WNbS3Se [P3m1], on the lattice of WVS3Se by r2SCAN+D3(BJ)-ATM => DOS within ~0.2 eV of EF 0.422 states/eV per atom
θ-CuGa2, (001) biaxial strain, ε∥ = +4.5%, ε⊥ = 0 by LDA => DOS within ~0.2 eV of EF 0.311 states/eV per atom, mean carrier speed at the Fermi energy 10.47 10⁵ m/s, mean in-plane stress σ∥ (positive = tensile) 7.257 GPa